Calculated properties

- As vacancy near the interface of In₀.₅Ga₀.₅As strained in-plane to the InP(001) lattice, 9.6 Å into the In0.5Ga0.5As from interface 2, at a site bonded to 2 Ga + 2 In, Fermi level at the VBM of In0.5Ga0.5As, against grey As: r2SCAN (remark: one site in one model; the defect moves or rebonds away from this site; not converged with the cell's size; not checked against measurements) defect formation energy E_f for q = -3 4.83 eV
- SiIN(CH₃)₂ adsorbed on the (110) facet of tetragonal-phase MoSi₂ terminated by molybdenum and silicon: optB88-vdW//rev-vdW-DF2 (remark: the same calculation in rev-vdW-DF2 missed its lab check; an adsorbate has partly split; some starts fell apart, so it may be short-lived) formation energy against CH₄(g), NH₃(g), SiH₄(g), HI(g) and H₂(g) -1.19 eV